Simulation summary

## monoclinic Fe$_{3}$CrV$_{4}$O$_{16}$ in C2
HSE06 hybrid DFT results
calculated minimum vertical gap between the valence and conduction bands: 3.23 eV

## monoclinic YCrF$_{7}$ in P2$_{1}$/c
r2SCAN+U results
m(Cr): 1.62 μB

## ZrRu4Sn3 in I4/mmm
r2SCAN meta-GGA results
remark: metallic, and in good metals electrons carry most of the heat
K/G: 2.32
P-wave velocity V$_{P}$: 5.42 km/s
transverse speed of sound: 2.84 km/s
Debye sound velocity v$_{D}$: 3.18 km/s
Debye temp.: 371 K
κ$_{ph}$,min: 0.95 W/mK

## orthorhombic NbPt$_{6}$Cu$_{5}$ in Cmmm
r2SCAN meta-GGA results
cell volume per atom: 14 Å³ per atom

## C6H3I3 in P212121
r2SCAN+rVV10 results
C 2p orbital occupancy per atom: 3.1
H 1s orbital occupancy per atom: 0.7
barycentre of the filled part of the H 1s band referenced to the valence band edge E$_{v}$: -5.87 eV
I 5p orbital occupancy per atom: 5.0
barycentre of the filled part of the I 5p band referenced to the valence band edge E$_{v}$: -1.62 eV

## monoclinic Na$_{3}$Sc$_{2}$AlSe$_{6}$ in C2/m
r2SCAN meta-GGA results
ΔE(VB1–VB2): 0.00 eV

## monoclinic LaZrTe$_{3}$ in C2/m
r2SCAN+rVV10 results
logarithmic volume derivative of the magnetic moment: 0.55
B: 48.2 GPa

## cubic CdO in F$\bar{4}$3m
r2SCAN meta-GGA results
elastic stiffness constant C$_{11}$: 115 GPa
elastic stiffness constant C$_{12}$: 103 GPa
elastic stiffness constant C$_{44}$: 28.8 GPa